Computed values

With r2SCAN on HSE06 geometries, we obtain for Si on Hf's site next to Sr on Hf's site in HfZrO4 (Pc) (polar orthorhombic phase, Hf and Zr in alternate (001) planes, charge -1, spin 1/2, about C1 symmetry, nucleus: O with 1 Si at 1.68 Å, 1 Zr at 2.25 Å and 1 Sr at 2.62 Å, 2.07 Å from the atom with the most spin) (remark: this charge is never the stable one) an electric quadrupole interaction constant eQV_zz/h of O-17 of 6.40 MHz and a spin density integrated over the atom's Voronoi cell of 0.348 electrons.
With r2SCAN on HSE06 geometries, we obtain for a defect pair of a Si atom occupying a Hf lattice site and a La atom occupying a Hf lattice site in monoclinic hafnium(IV) oxide (charge 0, spin 1/2, about C1 symmetry, nucleus: O with 3 Hf at 2.05 to 2.12 Å, 2.68 Å from the atom with the most spin) (remark: a lower, rearranged state exists) an electric quadrupole interaction constant eQV_zz/h of O-17 of -0.56 MHz and a spin density integrated over the atom's Voronoi cell of 0.023 electrons.
Calculations on a defect pair of a Mg atom occupying an Al lattice site and a C atom occupying an Al lattice site in alpha-aluminum(III) oxide (charge +1, spin 1/2, about C1 symmetry, nucleus: O with 4 Al at 1.87 to 2.02 Å, 2.49 Å from the atom with the most spin) with r2SCAN on HSE06 geometries yield an electric quadrupole interaction constant eQV_zz/h of O-17 of 0.77 MHz and a spin density integrated over the atom's Voronoi cell of 0.128 electrons.
Calculations on a defect pair of a Ga self-interstitial and a N atom occupying an O lattice site in beta-gallium sesquioxide (C2/m) (charge +1, spin 1/2, on the O site with 3 Ga at a mean 1.87 Å, about Cs symmetry, nucleus: O with 4 Ga at 1.95 to 2.06 Å, 1.95 Å from the atom with the most spin, mean of 2 alike) with r2SCAN on HSE06 geometries (remark: this charge is never the stable one) yield an electric quadrupole interaction constant eQV_zz/h of O-17 of -0.99 MHz and a spin density integrated over the atom's Voronoi cell of 0.071 electrons.
Calculations on a defect pair of a Si atom occupying a Zr lattice site and a C atom occupying an O lattice site in monoclinic zirconium(IV) oxide (P21/c) (charge -1, spin 1/2, on the O site with 4 Zr at a mean 2.21 Å, about C1 symmetry, nucleus: O with 3 Zr at 2.03 to 2.13 Å, 2.71 Å from the atom with the most spin) with r2SCAN on HSE06 geometries (remark: this charge is never the stable one) yield an electric quadrupole interaction constant eQV_zz/h of O-17 of -1.19 MHz and a spin density integrated over the atom's Voronoi cell of 0.017 electrons.
Calculations on a defect pair of a Ti atom occupying a Hf lattice site and a F atom occupying an O lattice site in hafnon (hafnium(IV) silicate) (charge 0, spin 1/2, about Cs symmetry, nucleus: O with 1 Si at 1.62 Å, 1 Ti at 2.01 Å and 1 Hf at 2.21 Å, 2.01 Å from the atom with the most spin) with DD-PBE0 on HSE06 geometries (remark: the sign means little, as η is near 1) yield an electric quadrupole interaction constant eQV_zz/h of O-17 of -2.51 MHz.
With r2SCAN on HSE06 geometries, we obtain for C on Si's site next to S on O's site in α-quartz SiO2 (P3221) (charge -1, spin 1/2, about C1 symmetry, nucleus: O with 1 C at 1.33 Å and 1 Si at 1.60 Å, 1.33 Å from the atom with the most spin) (remark: a lower, rearranged state exists) an electric quadrupole interaction constant eQV_zz/h of O-17 of -10.1 MHz and a spin density integrated over the atom's Voronoi cell of 0.082 electrons.
With r2SCAN on HSE06 geometries, we obtain for a defect pair of a Zr atom occupying an Y lattice site and a Ca atom occupying an Y lattice site in cubic yttrium sesquioxide (Ia-3) (charge +1, spin 1/2, on the Y site with 6 O at a mean 2.28 Å and the Y site with 6 O at a mean 2.28 Å, about C1 symmetry, nucleus: O with 4 Y at 2.26 to 2.35 Å, 2.83 Å from the atom with the most spin) an electric quadrupole interaction constant eQV_zz/h of O-17 of -1.90 MHz and a spin density integrated over the atom's Voronoi cell of 0.091 electrons.
With r2SCAN on HSE06 geometries, we obtain for a defect pair of a Ti atom occupying a Mg lattice site and a Li atom occupying a Mg lattice site in magnesium monoxide (MgO) (charge 0, spin 1/2, about Cs symmetry, nucleus: O with 1 Ti at 2.09 Å and 5 Mg at 2.12 to 2.13 Å, 2.09 Å from the atom with the most spin, mean of 2 alike) an electric quadrupole interaction constant eQV_zz/h of O-17 of 0.82 MHz and a spin density integrated over the atom's Voronoi cell of 0.030 electrons.